Calculated properties

1. monoclinic Cr₅Sc (No. 12): MACE-MPA-0 (machine-learned potential) bulk elastic modulus 154 GPa
2. tetragonal Al₅Ag₂Ti (No. 139): WC calculated band gap 0.00 eV
3. triclinic C₁₄H₁₂O₈S₄ (No. 2), (001) biaxial strain, ε∥ = +2%, ε⊥ = 0: r2SCAN+D3(BJ) (remark: doubtful) electron effective mass 3.27 m₀
4. GeH4 (C2/c), at 2 GPa: r2SCAN+D3(BJ) unit-cell parameter a 7.844 Å, b 3.992 Å, c lattice constant 7.751 Å, theoretical density 2.458 g/cm³, average nearest-neighbour interatomic distance 1.518 Å, avg. NN distance at the Ge site (4 neighbors) 1.518 Å
5. zircon-type gadolinium vanadate: DFT-HSE06 maximum spin magnetic moment on a single atom 6.843 μB
6. tetragonal PbLi₂MgS₄ (No. 121): DFT-PBEsol electron effective mass 0.30 m₀
7. orthorhombic B₅N₄As (No. 44): RPA@r2SCAN ΔHf -0.57 eV per atom
8. tetragonal NiPt₂CoFe₆ (No. 99): DFT-PBEsol net magnetization 1.92 μ_B/atom
9. tetragonal MnCdSi (No. 129): OFR2 electronic DOS in a window of about ±0.4 eV centered on the Fermi energy 0.478 states/eV per atom, maximum spin magnetic moment on a single atom 2.171 μB
10. tetragonal CuPt₆Sb (No. 139): DFT-r2SCAN mean atomic volume 15.5 Å³ per atom
11. hexagonal SnSc₃O₂ (No. 194): r2SCAN+D3(BJ) calculated band gap 0.00 eV
12. rhombohedral NbHfVS₆ (No. 146): DFT (LDA) electronic DOS in a window of about ±0.2 eV centered on the Fermi energy 0.580 states/eV per atom, spin polarisation near the Fermi level 40.72 %, maximum spin magnetic moment on a single atom 1.000 μB